Relaxed structures from a DFT study of iPrOH adsorbed on fluorinated wurtzite ZnO(10-10), with 11.9 F per nm²

They can include metastable forms and reference structures, such as a clean host or a free molecule. Learned potentials proposed many of the starting structures, and made any amorphous part.

A slab (C3F32H8O49Zn64), relaxed in r2SCAN+rVV10 with the first 72 atoms held:
156
Lattice="12.9027 0 0 0 10.3924 0 0 0 34" pbc="T T F"
F 0.228 5.084 5
F 6.679 5.086 5.002
F 0.231 10.291 5
F 6.679 10.28 5.001
F 3.348 4.795 5.56
F 9.8 4.792 5.567
F 3.35 9.99 5.565
F 9.803 9.985 5.575
Zn 5.143 0.086 6.165
Zn 11.598 0.092 6.163
Zn 5.142 5.278 6.165
Zn 11.596 5.282 6.166
Zn 1.609 5.006 6.352
Zn 8.059 5.004 6.354
Zn 1.609 10.204 6.354
Zn 8.057 10.197 6.355
O 4.894 1.881 6.752
O 11.345 1.885 6.753
O 4.891 7.072 6.755
O 11.343 7.074 6.755
F 1.657 1.815 6.924
F 8.106 1.809 6.923
F 1.655 7.01 6.924
F 8.105 7.008 6.924
Zn 6.365 2.623 7.646
Zn 12.816 2.628 7.646
O 0.067 4.546 7.565
O 6.515 4.541 7.564
Zn 6.362 7.818 7.645
Zn 12.815 7.821 7.645
O 0.065 9.74 7.562
O 6.511 9.736 7.564
Zn 3.394 2.386 7.68
Zn 9.843 2.387 7.68
Zn 3.392 7.582 7.68
Zn 9.842 7.583 7.68
F 2.96 4.326 7.984
F 9.396 4.321 7.989
F 2.952 9.521 7.987
F 9.393 9.515 7.994
Zn 0.012 5.168 9.414
Zn 6.463 5.165 9.413
Zn 0.011 10.362 9.412
Zn 6.462 10.361 9.413
O 0.015 1.943 9.505
O 6.466 1.941 9.506
O 0.015 7.141 9.506
O 6.466 7.138 9.506
O 3.229 1.921 9.574
O 9.68 1.92 9.573
O 3.228 7.118 9.574
O 9.68 7.115 9.574
Zn 3.212 5.186 9.766
Zn 9.664 5.185 9.766
Zn 3.213 10.382 9.767
Zn 9.664 10.382 9.767
Zn 1.595 2.583 10.441
Zn 4.875 2.57 10.447
Zn 8.046 2.583 10.441
Zn 11.327 2.569 10.447
Zn 1.595 7.781 10.441
Zn 4.876 7.765 10.447
Zn 8.047 7.78 10.441
Zn 11.326 7.766 10.447
O 1.552 4.545 10.519
O 4.884 4.542 10.481
O 8.002 4.544 10.52
O 11.336 4.541 10.481
O 1.551 9.742 10.519
O 4.884 9.737 10.481
O 8.002 9.741 10.52
O 11.336 9.738 10.481
O 4.914 1.948 12.309
O 1.613 1.96 12.302
O 8.03 1.982 12.323
Zn 4.879 5.185 12.343
Zn 11.341 5.154 12.344
O 1.576 7.134 12.295
O 8.009 7.149 12.313
O 11.332 7.13 12.345
O 4.89 7.155 12.332
Zn 11.347 10.389 12.347
Zn 1.562 0.001 12.383
Zn 7.998 0.017 12.372
O 11.345 1.974 12.362
Zn 1.55 5.174 12.377
Zn 8.009 5.184 12.375
Zn 4.886 10.37 12.353
Zn 9.668 7.846 13.021
Zn 3.253 2.591 13.085
Zn 3.217 7.804 13.067
Zn 9.677 2.555 13.155
O 3.216 4.539 13.217
O 3.221 9.744 13.235
O 9.67 9.774 13.203
O 9.68 4.522 13.256
O 12.884 4.484 13.338
O 6.441 4.563 13.333
O 6.451 9.749 13.34
O 12.896 9.763 13.32
Zn 0.059 2.502 13.435
Zn 6.457 2.588 13.389
Zn 0.033 7.814 13.362
Zn 6.458 7.778 13.408
F 3.522 1.812 14.881
F 3.179 6.991 14.87
F 9.349 7.124 14.862
F 9.421 1.706 14.962
Zn 3.362 5.007 15.104
Zn 9.773 5.152 15.056
Zn 12.841 5.25 15.108
O 0.243 7.148 15.149
Zn 9.839 10.132 15.132
Zn 3.346 10.212 15.132
Zn 6.327 0.05 15.192
O 0.384 1.775 15.171
O 6.499 1.971 15.226
Zn 6.267 5.249 15.182
O 6.441 7.167 15.262
Zn 12.758 10.355 15.267
F 1.618 4.499 15.907
F 8.072 4.562 15.873
O 11.31 9.375 15.949
F 8.082 9.632 15.927
F 1.67 9.595 15.963
O 4.824 4.476 16.082
O 4.851 9.72 16.095
O 11.25 5.315 16.188
Zn 7.911 2.544 16.445
Zn 4.924 2.622 16.532
Zn 11.505 7.521 16.473
Zn 1.578 7.61 16.5
Zn 7.942 7.648 16.476
Zn 1.346 2.548 16.584
Zn 5.036 7.902 16.622
F 3.08 2.327 17.321
F 3.28 7.424 17.343
F 9.572 2.813 17.37
F 9.613 7.327 17.404
Zn 11.099 4.019 17.627
F 6.464 2.493 17.765
F 12.777 3.132 17.772
F 0.097 7.456 17.762
F 6.56 7.69 17.842
H 10.03 6.085 18.498
H 7.846 4.213 18.959
O 10.374 5.287 18.957
H 7.789 5.964 19.279
C 8.066 4.991 19.692
H 9.781 2.836 19.863
C 9.521 4.957 20.102
C 9.985 3.612 20.606
H 7.433 4.814 20.563
H 11.052 3.627 20.833
H 9.726 5.729 20.849
H 9.447 3.349 21.517

A slab (C3F32H8O49Zn64), relaxed in r2SCAN+rVV10 with the first 72 atoms held:
156
Lattice="12.9027 0 0 0 10.3924 0 0 0 34" pbc="T T F"
F 0.228 5.084 5
F 6.679 5.086 5.002
F 0.231 10.291 5
F 6.679 10.28 5.001
F 3.348 4.795 5.56
F 9.8 4.792 5.567
F 3.35 9.99 5.565
F 9.803 9.985 5.575
Zn 5.143 0.086 6.165
Zn 11.598 0.092 6.163
Zn 5.142 5.278 6.165
Zn 11.596 5.282 6.166
Zn 1.609 5.006 6.352
Zn 8.059 5.004 6.354
Zn 1.609 10.204 6.354
Zn 8.057 10.197 6.355
O 4.894 1.881 6.752
O 11.345 1.885 6.753
O 4.891 7.072 6.755
O 11.343 7.074 6.755
F 1.657 1.815 6.924
F 8.106 1.809 6.923
F 1.655 7.01 6.924
F 8.105 7.008 6.924
Zn 6.365 2.623 7.646
Zn 12.816 2.628 7.646
O 0.067 4.546 7.565
O 6.515 4.541 7.564
Zn 6.362 7.818 7.645
Zn 12.815 7.821 7.645
O 0.065 9.74 7.562
O 6.511 9.736 7.564
Zn 3.394 2.386 7.68
Zn 9.843 2.387 7.68
Zn 3.392 7.582 7.68
Zn 9.842 7.583 7.68
F 2.96 4.326 7.984
F 9.396 4.321 7.989
F 2.952 9.521 7.987
F 9.393 9.515 7.994
Zn 0.012 5.168 9.414
Zn 6.463 5.165 9.413
Zn 0.011 10.362 9.412
Zn 6.462 10.361 9.413
O 0.015 1.943 9.505
O 6.466 1.941 9.506
O 0.015 7.141 9.506
O 6.466 7.138 9.506
O 3.229 1.921 9.574
O 9.68 1.92 9.573
O 3.228 7.118 9.574
O 9.68 7.115 9.574
Zn 3.212 5.186 9.766
Zn 9.664 5.185 9.766
Zn 3.213 10.382 9.767
Zn 9.664 10.382 9.767
Zn 1.595 2.583 10.441
Zn 4.875 2.57 10.447
Zn 8.046 2.583 10.441
Zn 11.327 2.569 10.447
Zn 1.595 7.781 10.441
Zn 4.876 7.765 10.447
Zn 8.047 7.78 10.441
Zn 11.326 7.766 10.447
O 1.552 4.545 10.519
O 4.884 4.542 10.481
O 8.002 4.544 10.52
O 11.336 4.541 10.481
O 1.551 9.742 10.519
O 4.884 9.737 10.481
O 8.002 9.741 10.52
O 11.336 9.738 10.481
O 1.561 1.963 12.315
O 4.904 1.958 12.332
O 8.016 1.967 12.32
Zn 4.911 5.191 12.332
O 11.34 7.141 12.34
O 1.55 7.16 12.309
O 4.891 7.165 12.343
O 7.998 7.156 12.312
Zn 4.901 10.379 12.347
Zn 11.36 10.373 12.344
Zn 1.562 0.002 12.376
Zn 8.012 0.004 12.369
O 11.357 1.954 12.355
Zn 1.556 5.194 12.374
Zn 8.02 5.19 12.377
Zn 11.344 5.162 12.353
Zn 3.227 2.611 13.047
Zn 3.212 7.819 13.04
Zn 9.681 2.582 13.09
Zn 9.667 7.784 13.051
O 9.675 4.527 13.219
O 3.24 4.554 13.173
O 9.681 9.727 13.189
O 3.231 9.753 13.214
O 0.001 4.54 13.328
O 6.454 4.558 13.332
O 0.004 9.735 13.339
O 6.459 9.76 13.343
Zn 6.467 2.588 13.414
Zn 0.011 7.762 13.419
Zn 6.465 7.79 13.417
Zn 0.032 2.572 13.456
F 3.134 1.799 14.848
F 9.446 6.938 14.846
F 2.979 6.989 14.83
F 9.458 1.743 14.891
Zn 3.421 5.039 15.05
Zn 9.815 4.948 15.12
Zn 3.387 10.218 15.111
Zn 9.816 10.19 15.069
Zn 6.353 0.054 15.199
Zn 12.829 0.063 15.184
Zn 12.796 5.168 15.204
Zn 6.323 5.255 15.18
O 0.154 1.954 15.298
O 6.492 1.976 15.266
O 0.056 7.102 15.258
O 6.502 7.171 15.266
F 1.699 4.494 15.79
F 8.059 4.503 15.899
F 1.659 9.596 15.862
F 8.109 9.619 15.891
O 11.315 9.617 15.997
O 11.302 4.448 16.063
O 4.853 4.501 16.061
O 4.87 9.708 16.075
Zn 1.58 2.533 16.513
Zn 7.925 2.502 16.517
Zn 1.595 7.609 16.46
Zn 8.047 7.611 16.462
Zn 5.027 2.688 16.619
Zn 11.559 7.789 16.56
Zn 5.121 7.916 16.658
Zn 11.567 2.757 16.896
H 11.504 0.198 17.276
F 3.277 2.188 17.314
F 3.327 7.424 17.271
F 9.783 7.421 17.277
F 9.576 2.516 17.381
O 11.851 0.987 17.777
F 6.506 2.499 17.848
F 0.372 3.242 17.818
F 6.668 7.73 17.82
F 0.181 7.788 17.788
H 9.575 0.344 19.004
H 10.653 9.32 19.081
C 11.667 0.826 19.221
H 0.275 9.697 19.404
C 10.472 10.326 19.471
H 0.881 0.971 19.568
H 11.47 1.834 19.594
C 0.056 0.298 19.804
H 10.288 10.233 20.542
H 12.878 0.222 20.89

A slab (C3F32H8O49Zn64), relaxed in r2SCAN+rVV10 with the first 72 atoms held:
156
Lattice="12.9027 0 0 0 10.3924 0 0 0 34" pbc="T T F"
F 0.228 5.084 5
F 6.679 5.086 5.002
F 0.231 10.291 5
F 6.679 10.28 5.001
F 3.348 4.795 5.56
F 9.8 4.792 5.567
F 3.35 9.99 5.565
F 9.803 9.985 5.575
Zn 5.143 0.086 6.165
Zn 11.598 0.092 6.163
Zn 5.142 5.278 6.165
Zn 11.596 5.282 6.166
Zn 1.609 5.006 6.352
Zn 8.059 5.004 6.354
Zn 1.609 10.204 6.354
Zn 8.057 10.197 6.355
O 4.894 1.881 6.752
O 11.345 1.885 6.753
O 4.891 7.072 6.755
O 11.343 7.074 6.755
F 1.657 1.815 6.924
F 8.106 1.809 6.923
F 1.655 7.01 6.924
F 8.105 7.008 6.924
Zn 6.365 2.623 7.646
Zn 12.816 2.628 7.646
O 0.067 4.546 7.565
O 6.515 4.541 7.564
Zn 6.362 7.818 7.645
Zn 12.815 7.821 7.645
O 0.065 9.74 7.562
O 6.511 9.736 7.564
Zn 3.394 2.386 7.68
Zn 9.843 2.387 7.68
Zn 3.392 7.582 7.68
Zn 9.842 7.583 7.68
F 2.96 4.326 7.984
F 9.396 4.321 7.989
F 2.952 9.521 7.987
F 9.393 9.515 7.994
Zn 0.012 5.168 9.414
Zn 6.463 5.165 9.413
Zn 0.011 10.362 9.412
Zn 6.462 10.361 9.413
O 0.015 1.943 9.505
O 6.466 1.941 9.506
O 0.015 7.141 9.506
O 6.466 7.138 9.506
O 3.229 1.921 9.574
O 9.68 1.92 9.573
O 3.228 7.118 9.574
O 9.68 7.115 9.574
Zn 3.212 5.186 9.766
Zn 9.664 5.185 9.766
Zn 3.213 10.382 9.767
Zn 9.664 10.382 9.767
Zn 1.595 2.583 10.441
Zn 4.875 2.57 10.447
Zn 8.046 2.583 10.441
Zn 11.327 2.569 10.447
Zn 1.595 7.781 10.441
Zn 4.876 7.765 10.447
Zn 8.047 7.78 10.441
Zn 11.326 7.766 10.447
O 1.552 4.545 10.519
O 4.884 4.542 10.481
O 8.002 4.544 10.52
O 11.336 4.541 10.481
O 1.551 9.742 10.519
O 4.884 9.737 10.481
O 8.002 9.741 10.52
O 11.336 9.738 10.481
O 1.559 1.963 12.317
O 4.903 1.958 12.331
O 8.017 1.968 12.322
Zn 4.907 5.193 12.332
O 11.339 7.139 12.339
O 1.548 7.16 12.309
O 4.889 7.166 12.343
O 7.997 7.156 12.312
Zn 4.899 10.379 12.348
Zn 11.359 10.375 12.343
Zn 1.561 0.002 12.375
Zn 8.01 0.006 12.368
O 11.355 1.955 12.357
Zn 1.554 5.195 12.373
Zn 8.019 5.189 12.377
Zn 11.341 5.16 12.354
Zn 3.226 2.611 13.046
Zn 3.21 7.819 13.041
Zn 9.665 7.785 13.048
Zn 9.681 2.581 13.099
O 9.673 4.526 13.223
O 3.236 4.554 13.173
O 9.681 9.728 13.187
O 3.23 9.754 13.215
O 0 4.538 13.327
O 6.45 4.561 13.331
O 0.003 9.735 13.337
O 6.458 9.762 13.343
Zn 6.465 2.592 13.411
Zn 0.009 7.762 13.418
Zn 6.463 7.792 13.416
Zn 0.031 2.571 13.461
F 3.143 1.803 14.848
F 9.44 6.943 14.845
F 2.974 6.987 14.831
F 9.466 1.744 14.905
Zn 3.411 5.037 15.051
Zn 9.808 4.952 15.126
Zn 3.387 10.221 15.111
Zn 9.814 10.188 15.067
Zn 6.355 0.057 15.199
Zn 12.827 0.06 15.181
Zn 12.796 5.173 15.2
Zn 6.308 5.262 15.176
O 0.149 1.95 15.303
O 6.489 1.98 15.262
O 0.057 7.106 15.258
O 6.495 7.177 15.266
F 1.692 4.492 15.801
F 8.046 4.524 15.894
F 1.659 9.598 15.861
F 8.11 9.619 15.892
O 11.314 9.616 15.997
O 4.845 4.496 16.058
O 11.302 4.457 16.06
O 4.87 9.718 16.078
Zn 1.565 2.532 16.523
Zn 7.904 2.522 16.517
Zn 1.596 7.613 16.461
Zn 8.046 7.609 16.459
Zn 5.01 2.682 16.614
Zn 11.561 7.787 16.562
Zn 5.122 7.926 16.661
Zn 11.542 2.77 16.905
H 11.454 0.202 17.255
F 3.262 2.186 17.316
F 3.329 7.43 17.27
F 9.784 7.415 17.275
F 9.542 2.605 17.39
O 11.743 0.997 17.788
F 6.484 2.487 17.848
F 0.35 3.223 17.83
F 6.671 7.736 17.82
F 0.182 7.789 17.788
H 9.334 0.442 18.803
H 10.336 9.368 18.947
C 11.419 0.826 19.206
C 10.168 10.377 19.337
H 12.843 9.632 19.5
H 11.229 1.838 19.573
H 0.595 0.874 19.747
C 12.627 0.234 19.896
H 9.889 10.28 20.386
H 12.443 0.147 20.968

A slab (C3F32H8O49Zn64), relaxed in r2SCAN+rVV10 with the first 72 atoms held:
156
Lattice="12.9027 0 0 0 10.3924 0 0 0 34" pbc="T T F"
F 0.228 5.084 5
F 6.679 5.086 5.002
F 0.231 10.291 5
F 6.679 10.28 5.001
F 3.348 4.795 5.56
F 9.8 4.792 5.567
F 3.35 9.99 5.565
F 9.803 9.985 5.575
Zn 5.143 0.086 6.165
Zn 11.598 0.092 6.163
Zn 5.142 5.278 6.165
Zn 11.596 5.282 6.166
Zn 1.609 5.006 6.352
Zn 8.059 5.004 6.354
Zn 1.609 10.204 6.354
Zn 8.057 10.197 6.355
O 4.894 1.881 6.752
O 11.345 1.885 6.753
O 4.891 7.072 6.755
O 11.343 7.074 6.755
F 1.657 1.815 6.924
F 8.106 1.809 6.923
F 1.655 7.01 6.924
F 8.105 7.008 6.924
Zn 6.365 2.623 7.646
Zn 12.816 2.628 7.646
O 0.067 4.546 7.565
O 6.515 4.541 7.564
Zn 6.362 7.818 7.645
Zn 12.815 7.821 7.645
O 0.065 9.74 7.562
O 6.511 9.736 7.564
Zn 3.394 2.386 7.68
Zn 9.843 2.387 7.68
Zn 3.392 7.582 7.68
Zn 9.842 7.583 7.68
F 2.96 4.326 7.984
F 9.396 4.321 7.989
F 2.952 9.521 7.987
F 9.393 9.515 7.994
Zn 0.012 5.168 9.414
Zn 6.463 5.165 9.413
Zn 0.011 10.362 9.412
Zn 6.462 10.361 9.413
O 0.015 1.943 9.505
O 6.466 1.941 9.506
O 0.015 7.141 9.506
O 6.466 7.138 9.506
O 3.229 1.921 9.574
O 9.68 1.92 9.573
O 3.228 7.118 9.574
O 9.68 7.115 9.574
Zn 3.212 5.186 9.766
Zn 9.664 5.185 9.766
Zn 3.213 10.382 9.767
Zn 9.664 10.382 9.767
Zn 1.595 2.583 10.441
Zn 4.875 2.57 10.447
Zn 8.046 2.583 10.441
Zn 11.327 2.569 10.447
Zn 1.595 7.781 10.441
Zn 4.876 7.765 10.447
Zn 8.047 7.78 10.441
Zn 11.326 7.766 10.447
O 1.552 4.545 10.519
O 4.884 4.542 10.481
O 8.002 4.544 10.52
O 11.336 4.541 10.481
O 1.551 9.742 10.519
O 4.884 9.737 10.481
O 8.002 9.741 10.52
O 11.336 9.738 10.481
O 1.561 1.963 12.315
O 4.904 1.959 12.333
O 8.015 1.966 12.319
Zn 4.912 5.191 12.332
O 11.341 7.141 12.34
O 1.55 7.161 12.31
O 4.892 7.165 12.343
O 7.999 7.156 12.313
Zn 4.901 10.38 12.347
Zn 11.36 10.373 12.345
Zn 1.561 0.002 12.376
Zn 8.012 0.004 12.369
O 11.357 1.954 12.355
Zn 1.557 5.195 12.374
Zn 8.02 5.19 12.376
Zn 11.345 5.163 12.353
Zn 3.226 2.611 13.047
Zn 3.212 7.819 13.039
Zn 9.681 2.582 13.088
Zn 9.667 7.784 13.052
O 9.676 4.527 13.218
O 3.241 4.554 13.173
O 9.682 9.727 13.19
O 3.231 9.754 13.214
O 0.001 4.541 13.328
O 6.455 4.558 13.333
O 0.004 9.736 13.342
O 6.459 9.76 13.343
Zn 6.467 2.588 13.415
Zn 0.011 7.763 13.42
Zn 6.465 7.79 13.418
Zn 0.032 2.573 13.455
F 3.127 1.799 14.848
F 9.447 6.937 14.848
F 2.979 6.989 14.83
F 9.455 1.744 14.888
Zn 3.424 5.041 15.049
Zn 9.816 4.947 15.119
Zn 3.386 10.218 15.111
Zn 9.816 10.191 15.07
Zn 6.353 0.054 15.199
Zn 12.828 0.066 15.186
Zn 12.797 5.169 15.206
Zn 6.326 5.255 15.181
O 0.153 1.958 15.298
O 6.493 1.976 15.267
O 0.055 7.103 15.26
O 6.504 7.171 15.266
F 1.7 4.495 15.786
F 8.062 4.499 15.899
F 1.659 9.597 15.863
F 8.109 9.62 15.891
O 11.314 9.623 16.002
O 11.302 4.449 16.065
O 4.855 4.503 16.062
O 4.869 9.707 16.074
Zn 1.584 2.534 16.509
Zn 7.932 2.498 16.517
Zn 1.595 7.611 16.46
Zn 8.047 7.613 16.463
Zn 5.032 2.691 16.622
Zn 11.559 7.792 16.561
Zn 5.121 7.915 16.658
Zn 11.573 2.757 16.895
H 11.515 0.199 17.285
F 3.281 2.19 17.313
F 3.327 7.424 17.271
F 9.783 7.427 17.279
F 9.585 2.499 17.379
O 11.877 0.988 17.776
F 6.514 2.502 17.848
F 0.378 3.249 17.816
F 6.667 7.731 17.821
F 0.181 7.792 17.788
H 9.643 0.331 19.06
H 10.733 9.316 19.12
C 11.735 0.831 19.224
H 0.357 9.714 19.369
H 0.956 0.992 19.517
C 10.553 10.323 19.508
H 11.541 1.839 19.6
C 0.142 0.313 19.774
H 10.395 10.236 20.584
H 0.09 0.237 20.862
